First-principles data

gas-phase dissociation GaH2(NEt2)⁻ → GaH2⁻ + NEt2 by ωB97M-V//ωB97X-D3(BJ) (remark: not checked against measurements; the ion is at best metastable) -> dissociation energy at 0 K 2.12 eV
unimolecular decomposition of the free PtO$_{2}$ cation to O + PtO⁺ by ωB97M-V//ωB97X-D3(BJ) (remark: not checked against measurements; unsure, as CCSD(T) disagrees; the double hybrid and the other functionals disagree; spin-contaminated) -> dissociation energy at 0 K 2.65 eV